Compound; Space group; Case; Method; Remark; Total spin magnetic moment of the cell [μB]; Maximum local spin moment [μB]
In6P4AsSb; P3m1, No. 156; neutral vacant In site (site 1 of 6), 36-atom supercell; LDA; doubtful: the moment doesn't fit the electron count, so bands are partly filled on this k-mesh; 1.633; 0.348